DFT results

Calculations on Ag<sub>2</sub>In<sub>2</sub>GeS<sub>6</sub> in Cc with r²SCAN yield a K<sub>0</sub> of 37 GPa.